Computed values

| crystal | space group | case | theory | remark | result |
|---|---|---|---|---|---|
| Al$_{2}$Ni$_{8}$RhNb | P4/mmm | Pt on the Rh site (PtRh), substitution level 1/4 | LDA (VWN) | - | density of states within about 0.4 eV of the Fermi level 0.901 states/eV per atom |
| C15 Co$_{2}$Zr | - | Y on the Zr site (YZr), substitution level 1/8 | TM | - | density of states within about 0.4 eV of the Fermi level 1.269 states/eV per atom |
| In$_{6}$IrSe$_{2}$S | P1 | Sn on the In site (SnIn) (site 6 of 6), 5.56% Sn substitution | HSE06 hybrid DFT | doubtful: the average over energy may be far from the value at the Fermi level itself, and can even change the other way | density of states within about 0.4 eV of the Fermi level 0.131 states/eV per atom |
| SnTa$_{2}$Hf | P2$_{1}$/m | - | r2SCAN meta-GGA | - | density of states within about 0.4 eV of the Fermi level 0.692 states/eV per atom |
| α-tantalum | - | - | r2SCAN meta-GGA | - | density of states within about 0.4 eV of the Fermi level 1.260 states/eV per atom |
| NiIr$_{2}$O$_{6}$ | P4$_{2}$/mnm | - | HSE06 hybrid DFT | - | density of states within about 0.4 eV of the Fermi level 0.264 states/eV per atom; spin polarisation near the Fermi level 44.51 %; largest spin moment on one atom 1.679 μB |
| WV$_{2}$ | Fd$\bar{3}$m | Fe on the W site ($\mathrm{Fe_{W}}$), 12.5% Fe substitution | GGA-PBEsol | - | density of states within about 0.4 eV of the Fermi level 0.749 states/eV per atom; spin polarisation near the Fermi level 16.06 %; net spin moment of the cell 3.284 μB; largest spin moment on one atom 2.459 μB |
| WNbS$_{4}$ | P1 | neutral W-on-Nb antisite defect (WNb), calculated in a cell of 36 atoms | rev-vdW-DF2 | - | density of states within about 0.4 eV of the Fermi level 0.395 states/eV per atom |
| MoZr$_{2}$Ti$_{2}$C$_{5}$ | R3m | Lu on the Zr site (LuZr) (site 1 of 2), substitution level 1/8 | r2SCAN+SOC | - | density of states within about 0.4 eV of the Fermi level 0.229 states/eV per atom |
| Co$_{12}$LaB$_{6}$ | R$\bar{3}$m | neutral vacant Co site (VCo) (3-fold site), calculated in a cell of 38 atoms | r2SCAN meta-GGA | - | density of states within about 0.4 eV of the Fermi level 0.635 states/eV per atom; spin polarisation near the Fermi level -31.75 %; net spin moment of the cell 19.17 μB; largest spin moment on one atom 1.554 μB |
| VCo3 | Pm-3m | Fe substituting for Co, 1 in 24 | r2SCAN meta-GGA | doubtful: the cells may be in different spin or electronic states, so their differences needn't come from the stated change | density of states within about 0.4 eV of the Fermi level 0.732 states/eV per atom; spin polarisation near the Fermi level -84.81 %; net spin moment of the cell 15.68 μB; largest spin moment on one atom 2.402 μB |
| TiFeSi | Pnma | neutral Si vacancy, 24-atom cell | r2SCAN+rVV10 | - | density of states within about 0.4 eV of the Fermi level 0.651 states/eV per atom |
| Pd2AuAgSn4 | P2/m | neutral Au-on-Sn antisite (next to 1 Ag, 2 Au and 3 Pd), 32-atom cell | r2SCAN meta-GGA | - | density of states within about 0.4 eV of the Fermi level 0.389 states/eV per atom |
| HfSc2Ru2Ga | I4/mmm | - | rev-vdW-DF2 | - | density of states within about 0.4 eV of the Fermi level 0.399 states/eV per atom |
| Sn$_{3}$Ag$_{7}$Au$_{2}$ | Amm2 | - | HISS | doubtful | density of states within about 0.4 eV of the Fermi level 0.258 states/eV per atom |
| ZnCo$_{2}$ScGe$_{2}$ | P$\bar{3}$m1 | Cd on the Zn site (CdZn), substitution level 1/6 | GGA-PBEsol | - | density of states within about 0.4 eV of the Fermi level 0.672 states/eV per atom |
| SnZn$_{2}$Au$_{3}$Sc$_{3}$ | Amm2 | - | vdW-DF3-opt2 | - | density of states within about 0.4 eV of the Fermi level 0.481 states/eV per atom |
| V$_{7}$ZrC$_{4}$S$_{4}$ | C2/m | small pair separation | r2SCAN meta-GGA | - | density of states within about 0.4 eV of the Fermi level 0.643 states/eV per atom; interaction energy of the pair (negative for attraction) -0.178 eV |
| NbCu2Zn3 | P4/mmm | - | GGA-PBEsol | - | density of states within about 0.4 eV of the Fermi level 0.365 states/eV per atom |
| Sn$_{2}$TiIn$_{3}$O$_{6}$ | C2/m | - | HSE06 hybrid DFT | - | density of states within about 0.4 eV of the Fermi level 0.099 states/eV per atom; highest zone-centre vibration of the computed cell 585.7 cm⁻¹; largest spin moment on one atom 0.745 μB; energy of mixing from InSnO2 and InTiO2 in the R-3m structure -71.32 meV/atom |
| B2 cobalt monosilicide | - | Nb on the Co site (NbCo), 6.25% Nb substitution | DFT-LDA | - | density of states within about 0.4 eV of the Fermi level 0.731 states/eV per atom; spin polarisation near the Fermi level -6.46 % |
| Zn$_{2}$Pd$_{9}$V | P4/mmm | neutral vacant Pd site ($\mathrm{Va_{Pd}}$) (site 3 of 4), calculated in a cell of 48 atoms | HSE06 hybrid DFT | - | density of states within about 0.4 eV of the Fermi level 0.567 states/eV per atom |
| GaMo$_{2}$C | R3m | F on the C site (FC), substitution level 1/7 | GGA-PBEsol | - | density of states within about 0.4 eV of the Fermi level 0.554 states/eV per atom |
| BaIr2 | P4332 | Cu substituting for Ir, 1 in 16 | vdW-DF3-opt1 | - | density of states within about 0.4 eV of the Fermi level 0.632 states/eV per atom |